{"formula": "amorphous InGaZnO_x (In/Ga/Zn molar ratio 1/1/4)", "case": "In atom (bonded to 4 O; 2.75 Å from the defect) at interstitial H (charge +1; as a hydroxyl; nearest metals Zn at 2.4 Å, Ga at 2.4 Å, Zn at 2.6 Å, In at 2.7 Å and Ga at 3.3 Å)", "xc": "LAK on r2SCAN geometries", "remark": "such values missed their lab check, which had only other elements; a learned potential made the glass; includes a lasting rearrangement of the glass", "quadrupole coupling C_Q of ¹¹⁵In [MHz]": 209}
{"formula": "diamond cubic Si", "case": "substitutional selenium atom (SeSi), 1 × 10²⁰ neutral defects per cubic centimeter", "xc": "HSE06 (partly with r2SCAN force constants) + T-matrix and Boltzmann transport", "remark": "the same calculation in r2SCAN missed its lab check; rough, as its electronic state depends on the k-points; the force constants are rough", "mean phonon-defect scattering rate (1 THz) [ns⁻¹]": 0.46, "mean phonon-defect scattering rate (1.5 THz) [ns⁻¹]": 2.8, "mean phonon-defect scattering rate (2 THz) [ns⁻¹]": 13, "mean phonon-defect scattering rate (3 THz) [ns⁻¹]": 320, "mean phonon-defect scattering rate (4 THz) [ns⁻¹]": 170, "mean phonon-defect scattering rate (6 THz) [ns⁻¹]": 160}
{"formula": "O-vacancy defect in a-In-Hf-Zn-O of metal composition In:Hf:Zn = 3:1:2 (atomic)", "xc": "r²SCAN", "remark": "a learned potential made the glass; probably too shallow; leaves out levels buried in the valence band; some of its traps are shallow in r2SCAN, and may ionise in a larger cell", "standard deviation over sites of the filled Kohn-Sham defect level (charge 0) [eV]": 0.37}
{"formula": "Ge-doped BAs (F-43m, 3.12% of B sites substituted, 1.1×10²¹ cm⁻³)", "case": "periodic charge-neutral doping, pristine r2SCAN lattice constants, SOC not included", "xc": "TASK on r2SCAN geometries", "remark": "the same calculation in HSE06 missed its lab check", "calculated change in the band gap on doping (between the host-like band edges) [eV]": -0.092}
{"formula": "β-Ga₂O₃ (C2/m) with substitutional Pb_Ga at a concentration of 1.6×10²¹ cm⁻³ (4.17% of Ga sites)", "case": "uncharged dopants in a regular array, each next to 6 oxygen atoms, r2SCAN lattice as before doping, mirror-only site symmetry, SOC ignored", "xc": "TASK on r2SCAN geometries", "remark": "not checked against measurements; another form is close in energy, and other methods may prefer it", "calculated mean energy of the majority-spin impurity band in the gap (above the valence band edge) [eV]": 2.51, "calculated bottom of the majority-spin impurity band in the gap (above the valence band edge) [eV]": 2.26, "calculated top of the majority-spin impurity band in the gap (above the valence band edge) [eV]": 2.58, "filling of the majority-spin impurity band in the gap [%]": 100, "share on Pb of the majority-spin impurity band in the gap [%]": 39, "share on Pb's neighbors of the majority-spin impurity band in the gap [%]": 50}
{"formula": "H_i in a-In-Si-Zn-O (In:Si:Zn = 3:1:2)", "case": "mean over samples, Fermi level at the conduction band minimum, against ½H₂", "xc": "HISS", "remark": "a learned potential made the glass; not checked against measurements", "formation energy at the most stable site (charge +1) [eV]": -0.73, "formation energy at the most stable site (charge -1, counting only the hydride at -1) [eV]": 0.03}
{"formula": "interstitial H near the interface of amorphous Al2O3 on amorphous Si3N4", "case": "2.3 Å into the amorphous Si3N4 from interface 2, bonded to 1 N at charge +1, bonded to 1 Al + 1 Si at charge -1", "xc": "r²SCAN", "remark": "one site in one model; its depth differs with its charge; the same calculation in HSE06 missed its lab check", "transition level above valence band of amorphous Si3N4 (+1/-1) [eV]": 1.27}
{"formula": "C", "sg": "Fd-3m", "case": "Ge on C's site next to N on C's site, charge 0, spin 1/2, about Cs symmetry, nucleus: C with 3 C at 1.49 Å, with the most spin", "xc": "r2SCAN on HSE06 geometries", "net spin on the atom (in its Voronoi cell) [electrons]": 0.574}
{"formula": "amorphous InGaZnO_x (In/Ga/Zn molar ratio 3/1/1)", "case": "metal with a share of the trapped electrons at an O vacancy holding one H (charge -1; with two electrons trapped on metals)", "xc": "LAK ΔSCF on r2SCAN geometries", "remark": "not checked against measurements; a learned potential made the glass; most sites may ionize in a larger cell; some sites aren't minima in HSE06; some sites include a lasting rearrangement of the glass; most sites are probably less stable than at charge +1", "scatter (1σ) of the core-level Ga 2p binding-energy shift (over 14 sites where that is Ga) [eV]": 0.33}
{"formula": "chlorine-terminated m-HfO₂(-111) with a Cl surface density of 9.2 nm⁻²", "case": "reaction Hf(OiPr)3* + Cl* + iPrOH(g) → Hf(OiPr)4* + HCl(g) at a top Hf atom (originally bonded to 4 O and 3 Cl), 1.31 nm² supercell", "xc": "RPBE//r2SCAN+rVV10", "remark": "not checked against measurements; a state may be metastable; includes the strain of a crowded layer; may include a rearrangement of the surface", "reaction energy of the ligand's uptake [eV]": 1.29}
{"formula": "reaction Ti(N(CH3)2)2Cl2* → Ti(CH3NCH2)(N(CH3)2)Cl2* + H* on Al-terminated Al3Ti(110) precovered with 8.6 Cl per nm²", "case": "supercell area of 1.4 nm²", "xc": "harmonic transition-state theory on optB88-vdW//rev-vdW-DF2", "remark": "the same calculation in rev-vdW-DF2 missed its lab check on clean surfaces' barriers; the surface itself rearranges; may include a further rebuilding of the surface; the layer is metastable; may be too fast, as any rise to the separated fragments isn't counted", "log10 of the forward rate constant in s⁻¹ (200 °C)": -0.5, "log10 of the forward rate constant in s⁻¹ (300 °C)": 1.7, "log10 of the forward rate constant in s⁻¹ (400 °C)": 3.2, "log10 of the reaction probability per collision from the gas (300 °C, if the layer doesn't block it)": -9.0}
{"formula": "iridium interstitial in amorphous SnO₂", "case": "E_F = (E_VBM + E_CBM)/2", "xc": "DD-PBE0 on r2SCAN geometries", "remark": "not checked against measurements; a learned potential made the glass; no lower charge was tried; the cell was lower at charge 0, +1, +2 and +3, which isn't counted; charge or spin leaves the guest in some cells; an electronic state is unsure", "most stable charge state [e]": -1}
{"formula": "α-Al₂O₃", "sg": "R-3c", "case": "molybdenum atom occupying an aluminum lattice site (MoAl), charge +2, spin 1/2, about C1 symmetry, nucleus: O with 3 Al at 1.89 to 2.06 Å and 1 Mo at 1.90 Å, 1.9 Å from the atom with the most spin", "xc": "PBEsol on HSE06 geometries", "isotropic ¹⁷O hyperfine coupling a [MHz]": 0.25, "axial ¹⁷O hyperfine coupling b (A∥ = a + 2b) [MHz]": -10.6, "quadrupole coupling eQVzz/h of ¹⁷O [MHz]": -1.86, "net spin on the atom (in its Voronoi cell) [electrons]": 0.067}
{"formula": "aqueous scission of the gallium–oxygen bond in GaF₂(H₂O)-OGa(OH)₂(H₂O) (a molecular model for Ga₂O₃) by HF in the presence of H₃O⁺", "case": "3 more waters included explicitly, 1 mol dm⁻³ etchant with its components already associated, metal first takes up the new ligand", "xc": "r2SCAN-D4/SMD//B3LYP-D4", "remark": "this method missed its lab check; includes the metal's uptake of water; the metal may hold too few waters; forms with a further bridge, which can be much lower, were left out", "Gibbs energy of the product complex relative to the separated reactants (25 °C) [kJ/mol]": -64.8}
{"formula": "amorphous In-Ga-Zn oxide (In:Ga:Zn = 10:1:1)", "case": "O atom (bonded to 4 In; 2.90 Å from the defect) at interstitial H (charge -1; as a hydroxyl; nearest metals In at 2.6 Å, In at 2.6 Å, In at 2.7 Å, In at 2.8 Å and In at 3.1 Å)", "xc": "r²SCAN", "remark": "not checked against measurements; a learned potential made the glass; it may ionize in a larger cell; metals trap two of the electrons, and in HSE06 such forms are almost never as stable as charge +1; without the cell's charged background, about 0.2 eV higher per unit of positive charge; with the core hole its sign may differ", "initial-state O 1s binding-energy shift (relative to its element's mean in the defect-free film) [eV]": 0.62, "initial-state O 1s binding-energy shift (relative to the same atom without the defect) [eV]": 0.33}
{"formula": "gas-phase reaction Hf(CH3)2Cp2 + cyclo[OSiH2OSiH2OSiH2OSiH2] → Hf(OSiH2OSiH2OSiH2OSiH2(cyclo[CHCHCHCHCH]))(CH3)2Cp", "case": "second reactant: a molecular model of a siloxane ring of four Si; surface modeled: silica", "xc": "PBE0-D3(BJ)//ωB97X-D3(BJ)", "remark": "not checked against measurements", "reaction enthalpy at 298 K [kJ/mol]": 54.8}